First-principles data

With GFN1-xTB (tight binding), we obtain for Ge2 Si1 Sn3 (Imm2) a volume of 28.1 Å³ per atom. With HSE06 hybrid DFT, we obtain for half-Heusler LiCdAs (F-43m) a computed smallest direct gap of 0.596 eV. Calculations on WMoTe4 (Cm) with PET-OMat-S+D3(BJ) (machine-learned potential) yield a volume of 24.4 Å³ per atom. With DFT (PBEsol), we obtain for GeSc2Te4 (I-4m2) (remark: doubtful: it includes the strain energy of another functional's geometry) a formation energy of -0.81 eV per atom.